Calculated properties

Calculations on an O atom (bonded to 3 In and 1 Zn; 2.95 Å from the defect) at an O vacancy with one H 3.3 Å away (charge -1; as H on metal; the missing O was bonded to 2 Ga and 1 Zn; the metals nearest to the vacant site are Ga at 1.6 Å, In at 2.0 Å, Ga at 2.2 Å, Zn at 3.3 Å and In at 3.7 Å) in amorphous In-Ga-Zn-O (In:Ga:Zn = 10:1:1) with HSE06 on r2SCAN geometries (remark: such values missed their lab check; a learned potential made the glass; it may ionize in a larger cell; metals trap two of the electrons, and in HSE06 such forms are almost never as stable as charge +1; includes a lasting rearrangement of the glass) yield a nuclear quadrupole coupling constant C_Q of ¹⁷O of -1.36 MHz. Calculations on a surface Co atom (bonded to 9 Co, and to N of the adsorbate; 0.1 Å above the adsorbate-free surface's top heavy atom; one of 3 alike) beside the adsorbed product of the step NMe2* → NMe* + CH3* (earlier: NMe2 is adsorbed alone) on bare Co(0001) (coverage 1.19 per nm²) with RPBE ΔSCF on r2SCAN+rVV10 geometries (remark: its lab check passed, but had no case like this; the product may have lower forms; about the mean of a spin-split line) yield a Co 2p3/2 BE shift from the substrate signal of -0.04 eV.